compound, space group, system, method, remark, substitution energy [eV]
NiAs-type TiSe, -, "substitutional Hf impurity at the Ti site (HfTi), 1 of 18 replaced", r2SCAN+rVV10, -, 0.18
SnGe2Si5, Pm, "substitutional C impurity at the Ge site (CGe) (next to 3 Si and 1 Sn), 1 of 8 replaced", HSE06, doubtful: it includes the strain energy of another functional's geometry, 1.65
Mo2SSeTe2, P1, "substitutional Sb impurity at the Se site (SbSe), 1 of 6 replaced", PET-OMat-S (machine-learned potential), doubtful: it includes the strain energy of another functional's geometry, 1.52
HgZnSTe, P2, "substitutional Sb impurity at the Te site (SbTe) (next to 1 Hg and 3 Zn), 1 of 6 replaced", MACE-MPA-0+D3(BJ) (machine-learned potential), -, 0.96
CsHSe, R3m, "substitutional Sb impurity at the Se site (SbSe), 1 of 16 replaced", HSE06, -, 2.53
Pd5InGe, P4/mmm, "substitutional Zn impurity at the Pd site (ZnPd) (12-fold site), 1 of 20 replaced", r2SCAN+D3(BJ)-ATM+SOC, -, -0.13
Hf2PSe2, R-3m, "substitutional Mo impurity at the Hf site (MoHf), 1 of 14 replaced", HSE06+D3(BJ), doubtful, 2.81
CdSe, Fm-3m, "Sr substituting for Cd, 1 in 16", LDA, doubtful: it includes the strain energy of another functional's geometry, -3.13
K5PdO2I, P4/mmm, "substitutional Sr impurity at the K site (SrK) (14-fold site), 1 of 20 replaced", LDA, doubtful: it includes the strain energy of another functional's geometry, -0.57
Ca2SnO4, Pbam, "substitutional Au impurity at the Sn site (AuSn), 1 of 4 replaced", r²SCAN, -, 5.87
Fe11Si5, Pm-3m, "substitutional Ru impurity at the Fe site (RuFe) (next to 3 Fe and 5 Si), 1 of 22 replaced", r²SCAN, doubtful, -0.79
InGeO3, P-31m, "substitutional Sb impurity at the Ge site (SbGe), 1 of 6 replaced", HSE06, doubtful: it includes the strain energy of another functional's geometry, 2.67